Relaxed structures from a DFT study of Mg on In's site next to a vacancy of P in InP (F-43m)

They can include metastable forms and reference structures, such as a clean host or a free molecule. Learned potentials proposed many of the starting structures, and made any amorphous part.

A periodic cell (In127MgP127, charge +2), relaxed in HSE06:
255
Lattice="-11.8044 11.8044 11.8044 11.8044 -11.8044 11.8044 11.8044 11.8044 -11.8044" pbc="T T T"
In 11.805 8.851 -8.853
In 8.859 11.805 -8.854
P 7.38 7.376 -7.376
P 13.285 7.381 -7.378
P 10.332 10.33 -7.38
P 7.383 13.276 -7.375
In 8.851 8.863 -5.913
In 5.911 11.801 -5.903
P 13.282 4.429 -4.429
P 4.426 7.377 -4.426
P 10.342 7.392 -4.442
P 7.38 10.327 -4.425
P 4.443 13.264 -4.407
P 7.376 16.223 -4.431
In 17.719 2.955 -2.954
In 8.84 5.948 -2.998
In 14.76 5.907 -2.956
In 5.895 8.86 -2.956
In 11.808 8.866 -2.954
In 8.853 11.81 -2.954
In 2.951 11.801 -2.934
In 5.912 14.758 -2.94
In 2.954 17.71 -2.943
P 13.306 1.508 -1.502
P 19.188 1.478 -1.48
P 4.422 4.426 -1.475
P 16.232 4.429 -1.479
P 10.36 4.453 -1.502
P 1.476 7.375 -1.471
P 7.375 7.379 -1.475
P 13.282 7.379 -1.479
P 4.431 10.327 -1.468
P 10.331 10.335 -1.48
P 1.476 13.279 -1.469
P 7.381 13.278 -1.471
P 4.423 16.226 -1.477
In 8.496 3.285 -0.334
In 0 -0.001 0.004
In 5.852 -0.034 0.032
In 14.813 2.938 0.013
In 2.933 2.953 -0.003
In 5.851 5.947 -0.007
In 11.791 5.96 0.013
In 2.939 8.863 -0.003
In 8.84 8.88 -0.013
In 5.9 11.81 0.002
In 2.95 14.755 0.004
In 0 17.706 0.004
In 5.896 17.699 0.001
In 2.943 20.652 0.001
P 13.306 4.453 1.443
P 13.309 -1.521 1.522
P 19.187 -1.479 1.479
P -1.475 1.474 1.476
P 4.402 1.475 1.476
P 16.269 1.474 1.476
P 1.469 4.427 1.476
P 7.332 4.456 1.522
P 4.407 7.395 1.491
P 10.327 7.416 1.476
P 1.471 10.333 1.477
P 7.374 10.334 1.479
P 4.426 13.282 1.476
P 1.473 16.229 1.476
P 7.374 16.229 1.476
P -1.474 19.182 1.476
P 4.414 19.17 1.469
P 1.474 22.13 1.476
In 14.808 0.011 2.939
In 8.864 5.955 2.939
In -0.003 8.852 2.945
In 2.953 11.804 2.945
In -0.003 14.753 2.944
In 17.715 -2.951 2.954
In 2.941 -0.013 2.963
In 0 2.946 2.952
In 5.852 2.919 2.984
In 17.733 2.963 2.963
In -2.946 5.905 2.951
In 2.934 5.902 2.954
In 14.801 5.948 2.963
In 5.902 8.862 2.954
In 11.816 8.88 2.963
In 8.853 11.811 2.95
In 5.9 14.756 2.951
In 2.945 17.701 2.951
Mg 8.542 -0.311 3.261
In 12.138 3.285 3.308
P 7.38 -4.411 4.423
P 4.442 -1.473 4.423
P 10.36 -1.479 4.43
P 16.23 -1.481 4.431
P 1.474 1.475 4.429
P 7.374 1.507 4.43
P -1.478 4.422 4.422
P 4.41 4.437 4.431
P 16.232 4.425 4.429
P 1.468 7.382 4.428
P 7.372 7.377 4.431
P 13.278 7.379 4.429
P -1.48 10.325 4.42
P 4.424 10.331 4.428
P 10.324 10.335 4.429
P 1.479 13.282 4.42
P 7.379 13.284 4.425
P -1.474 16.235 4.42
P 4.43 16.237 4.426
P 13.309 1.428 4.471
P 10.281 4.456 4.471
In 5.907 -5.892 5.896
In 17.699 -5.897 5.895
In 8.883 -2.96 5.91
In 14.749 -2.956 5.907
In 2.96 -2.946 5.896
In 0 -0.001 5.904
In 5.893 0.03 5.911
In -2.945 2.948 5.903
In 2.943 2.95 5.908
In -5.896 5.907 5.909
In 0.002 5.89 5.892
In 5.897 5.896 5.907
In 2.955 8.846 5.895
In -2.955 8.853 5.893
In 8.849 8.862 5.902
In 0.012 11.792 5.874
In 5.912 11.802 5.892
In -2.964 14.768 5.874
In 2.953 14.76 5.889
In 0.004 17.709 5.889
In 11.772 -0.034 5.951
In 8.819 2.919 5.951
In 14.8 2.957 5.952
In 11.81 5.947 5.952
P -1.477 13.278 7.338
P 7.377 -7.372 7.374
P 13.28 -7.382 7.38
P 4.427 -4.425 7.376
P 10.335 -4.439 7.39
P 1.481 -1.476 7.374
P 7.38 -1.473 7.361
P 13.29 -1.48 7.393
P -1.474 1.474 7.377
P 4.414 1.482 7.39
P 10.328 1.475 7.402
P 1.47 4.427 7.38
P 7.373 4.437 7.394
P 13.279 4.426 7.382
P -7.379 7.377 7.378
P -1.492 7.358 7.36
P 4.425 7.377 7.378
P 10.312 7.395 7.397
P -4.432 10.323 7.377
P 1.474 10.326 7.375
P 7.375 10.331 7.379
P 13.272 10.327 7.373
P 4.441 13.294 7.363
P -4.43 16.23 7.375
In 14.747 -5.898 8.849
In 5.907 -2.946 8.843
In 2.954 5.894 8.849
In 0.006 8.803 8.808
In 5.908 8.846 8.848
In -2.94 11.816 8.8
In 2.997 11.792 8.806
In -0.014 14.742 8.794
In -5.953 14.761 8.807
In 11.799 -8.853 8.854
In 8.852 -5.907 8.858
In 11.803 -2.957 8.861
In 2.945 -0.001 8.858
In 8.84 -0.013 8.863
In 0 2.946 8.854
In 5.896 2.95 8.861
In 11.806 2.953 8.871
In -2.955 5.885 8.852
In 8.85 5.902 8.87
In -5.907 8.848 8.859
In 11.806 8.863 8.865
In 8.859 11.804 8.85
P 13.273 -10.33 10.327
P 10.328 -7.38 10.331
P 7.377 -4.423 10.323
P 4.43 -1.476 10.323
P 10.328 -1.479 10.33
P 1.473 1.475 10.331
P 7.374 1.475 10.33
P -1.477 4.42 10.327
P 4.423 4.427 10.333
P 10.328 4.428 10.335
P -4.432 7.362 10.318
P 1.474 7.373 10.329
P 7.376 7.382 10.336
P 13.275 7.375 10.328
P -7.394 10.324 10.318
P -1.523 10.284 10.298
P 4.428 10.326 10.33
P 10.326 10.333 10.333
P -4.472 13.232 10.298
In 0.333 11.447 11.47
In 8.859 -8.855 11.806
In 5.915 -5.9 11.8
In 11.799 -5.903 11.804
In 8.852 -2.953 11.803
In 2.953 -2.938 11.8
In -0.003 0.006 11.806
In 5.9 -0.001 11.803
In 11.799 -0.001 11.804
In 2.95 2.946 11.804
In 8.852 2.946 11.804
In -2.952 2.951 11.809
In 0.002 5.885 11.802
In 5.912 5.89 11.802
In -2.985 8.804 11.836
In 2.996 8.803 11.798
In 8.859 8.852 11.807
In 5.929 11.792 11.792
P -4.43 10.325 13.248
P 7.384 -7.374 13.277
P 4.441 -4.412 13.265
P 10.327 -4.427 13.278
P 1.479 -1.469 13.277
P 7.379 -1.474 13.276
P -1.477 1.477 13.281
P 4.426 1.474 13.278
P 10.327 1.474 13.278
P 1.476 4.42 13.28
P 7.381 4.422 13.281
P -1.476 7.354 13.28
P 4.443 7.358 13.295
In 8.853 0 14.748
In 5.9 2.948 14.749
In 8.853 5.905 14.749
In -5.911 8.845 14.725
In 5.912 -2.941 14.757
In 2.953 0.006 14.755
In -0.005 2.951 14.756
In -2.964 5.892 14.768
In 2.951 5.885 14.758
In -0.032 8.804 14.789
P 7.375 -4.429 16.228
P 4.424 -1.478 16.228
P 1.47 1.474 16.227
P 7.374 1.471 16.225
P -1.476 4.425 16.234
P 4.43 4.419 16.232
P 1.486 7.362 16.235
In 2.955 -2.945 17.713
In -0.003 0.006 17.708
In 5.902 -0.003 17.697
In -2.952 2.952 17.708
In 2.939 2.953 17.696
In -0.001 5.894 17.712
P -1.477 1.477 19.182
P 4.407 1.46 19.164
In 2.933 -0.003 20.657

A periodic cell (In127MgP127), relaxed in r2SCAN:
255
Lattice="-11.8135 11.8135 11.8135 11.8135 -11.8135 11.8135 11.8135 11.8135 -11.8135" pbc="T T T"
P 13.268 10.352 -10.332
In 8.675 11.648 -8.676
P 13.294 7.375 -7.376
P 10.372 10.319 -7.386
P 7.362 13.331 -7.362
In 8.857 8.842 -5.897
In 5.887 11.805 -5.887
P 7.386 4.431 -4.43
P 13.303 4.425 -4.42
P 4.434 7.388 -4.434
P 10.348 7.38 -4.43
P 7.39 10.338 -4.432
P 4.427 13.3 -4.427
In 5.904 2.956 -2.951
In 11.817 2.952 -2.95
In 2.956 5.91 -2.956
In 8.86 5.906 -2.952
In 5.907 8.86 -2.952
In 11.822 8.87 -2.961
In 2.951 11.814 -2.951
In 8.866 11.817 -2.952
In 5.913 14.774 -2.951
In 17.816 2.943 -2.866
In 14.785 5.901 -2.948
In 2.949 17.73 -2.949
P 1.468 1.498 -1.468
P 7.38 1.479 -1.473
P 13.296 1.475 -1.476
P 4.436 4.442 -1.477
P 10.339 4.432 -1.476
P 16.265 4.423 -1.466
P 1.487 7.403 -1.487
P 7.387 7.388 -1.476
P 13.298 7.386 -1.484
P 4.436 10.343 -1.478
P 10.342 10.338 -1.479
P 1.479 13.295 -1.479
P 7.389 13.294 -1.478
P 4.431 16.248 -1.479
P 1.474 19.206 -1.474
P 19.356 1.521 -1.335
In 5.895 0.002 0.002
In 17.747 0.043 -0.017
In 2.946 2.959 -0.018
In 8.857 2.956 0.001
In 14.768 2.957 0
In 0.019 5.919 -0.02
In 5.907 5.913 0.002
In 11.816 5.914 -0.004
In 2.958 8.867 0.002
In 8.863 8.864 0.001
In 0.002 11.818 -0.002
In 5.912 11.817 0.002
In 2.96 14.768 -0.001
In 0.009 17.712 -0.009
P 7.38 -1.476 1.476
P 4.417 1.479 1.473
P 10.337 1.474 1.474
P 16.247 1.479 1.476
P 1.427 4.394 1.463
P 7.383 4.434 1.478
P 13.293 4.436 1.474
P -1.475 7.38 1.475
P 4.41 7.369 1.48
P 10.339 7.386 1.477
P 1.479 10.344 1.478
P 7.379 10.332 1.479
P -1.475 13.296 1.475
P 4.435 13.292 1.478
P 1.484 16.241 1.479
P -1.475 19.176 1.475
In -0.301 2.857 2.651
In 2.923 0.001 2.944
In 14.765 0.004 2.947
In 5.899 2.948 2.942
In 11.812 2.957 2.946
In 17.713 2.985 2.926
In 2.912 5.875 2.941
In -0.006 8.863 2.946
In -2.95 17.704 2.949
In 0.033 20.647 2.918
In 5.9 -2.948 2.956
In 11.812 -2.95 2.95
In 8.857 -0.003 2.954
In -2.972 5.929 2.972
In 8.859 5.911 2.955
In 14.77 5.916 2.951
In 5.895 8.851 2.953
In 11.814 8.864 2.955
In -2.951 11.818 2.951
In 2.957 11.817 2.957
In 8.859 11.811 2.956
In 0.013 14.763 2.959
In 5.914 14.768 2.956
In 2.963 17.716 2.959
P 1.335 1.521 4.271
P 7.381 -4.429 4.435
P 13.289 -4.425 4.426
P 4.42 -1.461 4.425
P 10.334 -1.482 4.434
P 16.245 -1.475 4.424
P 7.38 1.478 4.425
P 13.291 1.48 4.425
P -1.48 4.405 4.373
P 4.413 4.423 4.413
P 10.338 4.432 4.427
P 16.247 4.438 4.43
P -4.439 7.409 4.439
P 1.472 7.384 4.42
P 7.378 7.385 4.433
P 13.293 7.388 4.431
P -1.472 10.345 4.43
P 4.432 10.341 4.434
P 10.338 10.338 4.434
P -4.429 13.291 4.429
P 1.499 13.298 4.449
P 7.388 13.292 4.433
P -1.472 16.237 4.433
P 4.442 16.241 4.44
P -4.425 19.19 4.425
In 2.866 2.943 5.811
In 5.918 -5.913 5.921
In 11.812 -5.9 5.907
In 2.96 -2.95 5.901
In 8.86 -2.962 5.919
In 14.765 -2.954 5.906
In 0.017 0.043 5.88
In 5.899 0.004 5.902
In 11.812 0.003 5.901
In -2.927 2.984 5.914
In 8.858 2.954 5.899
In 14.764 2.96 5.9
In -5.908 5.921 5.908
In -0.004 5.884 5.867
In 5.892 5.901 5.896
In 11.814 5.91 5.904
In -2.951 8.873 5.912
In 2.952 8.859 5.9
In 8.857 8.866 5.914
In -5.907 11.816 5.907
In 0.008 11.818 5.908
In 5.911 11.818 5.914
In -2.952 14.763 5.909
In 2.991 14.762 5.94
In -5.908 17.716 5.908
In 0.011 17.707 5.909
P 4.377 1.49 7.325
P 7.4 -7.39 7.4
P 13.29 -7.371 7.377
P 4.434 -4.428 7.384
P 10.333 -4.444 7.404
P 1.471 -1.463 7.359
P 7.38 -1.472 7.381
P 13.291 -1.471 7.378
P -1.476 1.479 7.379
P 10.335 1.479 7.378
P -4.43 4.438 7.38
P 1.466 4.423 7.362
P 7.374 4.427 7.372
P 13.292 4.435 7.382
P -7.387 7.39 7.386
P -1.471 7.372 7.362
P 4.429 7.385 7.379
P 10.335 7.383 7.382
P -4.432 10.342 7.389
P 1.487 10.341 7.385
P 7.388 10.352 7.393
P -7.381 13.293 7.381
P -1.474 13.29 7.386
P 4.488 13.303 7.437
In 2.952 0.005 8.844
In 5.873 2.948 8.822
In 2.948 5.901 8.842
In 0.002 8.855 8.847
In 11.831 -8.854 8.867
In 8.873 -5.939 8.902
In 5.913 -2.955 8.862
In 11.811 -2.947 8.856
In 8.857 0.004 8.857
In 0 2.957 8.858
In 11.814 2.954 8.853
In -2.951 5.916 8.857
In 8.855 5.902 8.85
In -5.916 8.871 8.867
In 5.913 8.864 8.854
In 11.789 8.873 8.874
In -8.874 11.843 8.874
In -2.955 11.818 8.864
In 2.97 11.818 8.861
In 8.87 11.814 8.891
P 7.394 -4.429 10.341
P 4.429 -1.472 10.326
P 10.336 -1.469 10.335
P 1.476 1.475 10.331
P 7.364 1.485 10.315
P -1.474 4.436 10.334
P 4.42 4.425 10.324
P 10.335 4.428 10.33
P -4.431 7.388 10.333
P 1.484 7.386 10.328
P 7.376 7.375 10.333
P -7.398 10.341 10.341
P -1.474 10.332 10.329
P 4.454 10.351 10.343
P 10.351 -7.42 10.387
P 10.332 10.352 10.36
Mg -11.665 11.688 11.665
In 5.946 -5.929 11.818
In 2.967 -2.959 11.811
In 8.868 -2.95 11.819
In 0.006 -0.001 11.814
In 5.905 0.004 11.805
In 8.854 2.95 11.801
In -2.946 2.957 11.815
In 2.95 2.952 11.81
In -5.905 5.91 11.813
In 0.004 5.914 11.811
In 5.904 5.894 11.802
In 8.895 8.834 11.781
In -8.874 8.873 11.838
In -2.955 8.864 11.812
In 2.961 8.87 11.805
In -0.001 11.812 11.807
In 9.164 -8.958 12.116
P 7.44 -7.409 13.293
P 4.452 -4.442 13.284
P 1.484 -1.482 13.288
P 7.383 -1.469 13.286
P -1.475 1.474 13.29
P 4.427 1.476 13.287
P -4.427 4.432 13.289
P 1.476 4.432 13.288
P 7.38 4.424 13.285
P -7.382 7.382 13.292
P -1.477 7.386 13.288
P 4.43 7.379 13.279
P 1.479 10.338 13.285
P 7.385 10.318 13.255
In 5.901 -2.94 14.764
In 2.949 0.004 14.769
In 5.904 2.95 14.765
In -0.001 2.955 14.77
In -2.955 5.911 14.768
In 2.951 5.906 14.767
In 5.897 8.842 14.77
P 4.424 -1.471 16.246
P 1.473 1.479 16.247
P -1.478 4.434 16.244
P 4.43 4.431 16.241
In 2.946 -2.943 17.73
In -0.002 0.002 17.732
In -2.942 2.948 17.728
In 2.951 2.956 17.723
P 1.473 -1.472 19.211
P -1.473 1.479 19.21

A periodic cell (In127MgP127), relaxed in r2SCAN:
255
Lattice="-11.8135 11.8135 11.8135 11.8135 -11.8135 11.8135 11.8135 11.8135 -11.8135" pbc="T T T"
In 11.815 8.861 -8.862
In 8.862 11.81 -8.857
P 13.292 7.387 -7.385
P 10.337 10.331 -7.378
P 7.384 13.289 -7.384
In 5.909 5.902 -5.901
In 11.813 5.911 -5.912
In 8.859 8.853 -5.9
P 7.39 4.421 -4.423
P 13.298 4.438 -4.44
P 4.433 7.381 -4.428
P 10.335 7.371 -4.418
P 7.38 10.336 -4.43
P 7.381 16.242 -4.435
In 14.774 5.914 -2.961
In 11.813 8.866 -2.958
In 2.955 11.812 -2.954
In 8.857 11.815 -2.955
In 5.888 14.765 -2.973
In 5.952 2.948 -2.907
In 2.963 5.901 -2.948
In 8.858 5.89 -2.936
In 5.909 8.854 -2.95
P 1.476 1.476 -1.478
P 13.271 1.498 -1.457
P 19.199 1.475 -1.477
P 4.44 4.419 -1.466
P 10.358 4.411 -1.457
P 16.254 4.438 -1.485
P 1.483 7.38 -1.477
P 7.39 7.376 -1.468
P 13.298 7.394 -1.485
P 4.434 10.335 -1.476
P 10.335 10.339 -1.477
P 1.477 13.289 -1.477
P 7.372 13.294 -1.488
P 4.426 16.243 -1.484
P 7.451 1.476 -1.401
In 17.721 0.005 0.004
In 2.954 2.945 0.008
In 14.781 2.967 -0.011
In 0 5.907 -0.001
In 5.95 5.862 0.004
In 11.827 5.922 -0.011
In 2.971 8.843 0.001
In 8.865 8.861 0.004
In 0.004 11.808 -0.002
In 5.908 11.815 -0.001
In 2.953 14.767 -0.002
In 8.854 14.768 -0.005
In 0 17.72 -0.002
In 11.718 0.184 0.104
In 9.044 2.857 0.104
P 7.398 -1.462 1.469
P 19.197 -1.477 1.478
P 13.22 -1.413 1.48
P -1.474 1.474 1.479
P 4.434 1.475 1.478
P 16.238 1.477 1.476
P 1.476 4.431 1.477
P 7.447 4.36 1.48
P 13.267 4.407 1.457
P -1.477 7.384 1.476
P 4.458 7.355 1.474
P 10.337 7.378 1.476
P 16.23 7.37 1.478
P 1.486 10.327 1.473
P 7.383 10.337 1.478
P 4.43 13.29 1.476
P 1.476 16.243 1.476
P -1.477 19.197 1.476
P 4.429 19.196 1.474
In 11.693 2.834 2.744
In 17.721 2.949 2.948
In 11.809 8.861 2.948
In -0.002 14.765 2.95
In 17.715 -2.951 2.953
In 11.8 -2.948 2.972
In 2.959 -0.001 2.954
In 14.753 0.002 2.955
In 5.911 2.94 2.971
In 0 2.958 2.958
In -2.952 5.908 2.956
In 2.952 5.909 2.955
In 8.862 5.893 2.955
In 14.747 5.887 2.954
In 0 8.862 2.952
In 5.909 8.855 2.953
In 2.954 11.811 2.951
In 8.857 11.816 2.956
In 5.907 14.769 2.951
In 2.954 17.721 2.952
Mg 8.717 -0.141 3.097
P 7.386 -4.419 4.426
P 19.193 -4.431 4.431
P 4.441 -1.473 4.426
P 10.345 -1.462 4.415
P 16.235 -1.474 4.427
P 1.478 1.478 4.43
P 7.396 1.485 4.416
P 13.212 1.478 4.357
P -1.473 4.441 4.44
P 4.428 4.435 4.426
P 10.338 4.352 4.358
P 16.235 4.421 4.422
P -4.432 7.383 4.434
P 1.475 7.389 4.432
P 7.386 7.375 4.427
P 13.281 7.375 4.422
P -1.479 10.337 4.43
P 4.429 10.333 4.431
P 10.335 10.337 4.429
P -4.43 13.289 4.43
P 1.477 13.289 4.428
P 7.378 13.291 4.435
P -1.478 16.244 4.427
P 4.433 16.246 4.429
In 5.914 -5.898 5.899
In 11.818 -5.905 5.907
In 14.764 -2.955 5.908
In 2.962 -2.946 5.899
In 8.885 -2.941 5.893
In 0.001 0.002 5.906
In 5.919 0.025 5.894
In 11.802 -0.016 5.898
In 17.714 0 5.904
In 8.844 2.942 5.898
In 14.717 2.947 5.858
In -2.953 2.954 5.905
In 2.955 2.958 5.907
In -0.002 5.926 5.924
In 5.905 5.904 5.909
In 11.807 5.857 5.858
In 17.713 5.902 5.903
In -2.954 8.863 5.912
In 2.949 8.863 5.913
In 8.86 8.854 5.904
In 14.762 8.853 5.903
In -5.904 11.813 5.912
In -0.005 11.818 5.905
In 5.9 11.812 5.913
In -2.949 14.763 5.905
In 2.957 14.767 5.901
P 7.384 -7.381 7.38
P 13.296 -7.384 7.387
P 4.435 -4.425 7.378
P 10.339 -4.431 7.384
P 1.479 -1.476 7.38
P 7.386 -1.473 7.371
P 13.295 -1.472 7.383
P -1.477 1.477 7.383
P 4.428 1.479 7.384
P 10.335 1.475 7.377
P 16.213 1.48 7.352
P 1.475 4.437 7.387
P 7.388 4.435 7.383
P 13.279 4.419 7.372
P -1.474 7.413 7.413
P 4.427 7.386 7.386
P 10.34 7.353 7.353
P 16.241 7.381 7.38
P -4.427 10.34 7.393
P 1.468 10.344 7.391
P 7.382 10.333 7.384
P 13.289 10.334 7.378
P -7.354 13.293 7.413
P -1.476 13.291 7.389
P 4.417 13.289 7.396
In 14.76 5.9 8.849
In 11.811 8.842 8.84
In 0.011 14.778 8.845
In 11.814 -8.86 8.86
In 8.861 -5.906 8.859
In 11.818 -2.953 8.857
In 5.914 -2.946 8.851
In 2.954 0.001 8.859
In 8.859 -0.001 8.853
In 11.804 2.944 8.858
In 0 2.954 8.86
In 5.906 2.958 8.857
In -2.955 5.906 8.858
In 2.947 5.916 8.866
In 8.859 5.908 8.86
In -5.909 8.858 8.862
In -0.005 8.905 8.907
In 5.901 8.863 8.864
In -2.952 11.815 8.874
In 2.936 11.811 8.877
In 8.862 11.811 8.859
In 5.912 14.767 8.856
P 10.337 -7.384 10.337
P 7.384 -4.427 10.334
P 4.433 -1.476 10.334
P 10.338 -1.477 10.334
P 1.476 1.477 10.337
P 7.383 1.478 10.334
P -1.478 4.43 10.336
P 4.427 4.436 10.337
P 10.336 4.431 10.336
P -4.426 7.383 10.332
P 1.466 7.393 10.348
P 7.381 7.388 10.337
P 13.289 7.38 10.33
P -7.384 10.341 10.332
P 4.423 10.344 10.345
P 10.34 10.326 10.326
P -1.478 10.404 10.412
In 8.863 -8.862 11.815
In 5.912 -5.902 11.813
In 8.862 -2.952 11.811
In 2.958 -2.948 11.813
In -0.002 0.003 11.815
In 5.908 0.002 11.811
In 2.953 2.954 11.813
In 8.855 2.957 11.812
In -5.908 5.909 11.809
In -0.009 5.907 11.822
In 5.89 5.925 11.815
In -8.859 8.859 11.809
In -2.971 8.866 11.827
In 2.909 8.903 11.818
In 8.861 8.862 11.813
In -5.901 11.796 11.827
In 11.814 11.808 11.809
P 7.386 -7.383 13.291
P 1.477 -1.474 13.291
P 7.377 -1.482 13.289
P -1.479 1.48 13.292
P 4.43 1.477 13.29
P 10.334 1.474 13.287
P -4.431 4.432 13.288
P 1.478 4.43 13.291
P 7.373 4.44 13.286
P -1.478 7.387 13.291
P 4.402 7.411 13.287
P -10.335 10.336 13.288
In -5.894 8.873 14.742
In 5.899 -2.961 14.767
In 2.955 0.002 14.77
In 8.856 -0.004 14.764
In 0.004 2.954 14.772
In 5.908 2.953 14.765
In -2.955 5.912 14.768
In 2.955 5.906 14.768
In 8.857 5.908 14.765
P 4.429 -1.478 16.247
P -1.475 4.432 16.243
P 4.435 4.428 16.246
P 1.482 7.382 16.239
P 1.487 1.48 16.254
In 0 0.001 17.718
In -2.952 2.955 17.719
In 2.972 2.951 17.738
P -1.477 1.477 19.196
In 2.952 -0.002 20.672
